Calculated properties

Task: estimate the DFT-r2SCAN result for MnNi2Pt (P4/mmm).
Answer: anisotropy field μ0H_a (r2SCAN) -1.3 T, magnetic hardness parameter κ (r2SCAN) 0.00, theoretical maximum energy product (r2SCAN) 0 kJ/m³ and r²SCAN-calculated μ_0M_s 1.26 T

Q: What does DFT-r2SCAN give for TaMnNi2 (#139)?
A: The anisotropy field μ0H_a (r2SCAN) is -53.7 T, the magnetic hardness parameter κ (r2SCAN) is 0.00, the theoretical maximum energy product (r2SCAN) is 0 kJ/m³ and the r²SCAN-calculated μ_0M_s is 0.65 T.

Q: What does DFT-r2SCAN give for Ba3FeO4 (#176)?
A: The anisotropy field μ0H_a (r2SCAN) is -6.3 T, the magnetic hardness parameter κ (r2SCAN) is 0.00, the theoretical maximum energy product (r2SCAN) is 0 kJ/m³ and the r²SCAN-calculated μ_0M_s is 0.30 T.

Task: estimate the DFT-r2SCAN result for Mn2BiSb (#187).
Answer: anisotropy field μ0H_a (r2SCAN) 6.4 T, magnetic hardness parameter κ (r2SCAN) 1.80, theoretical maximum energy product (r2SCAN) 190 kJ/m³ and r²SCAN-calculated μ_0M_s 0.98 T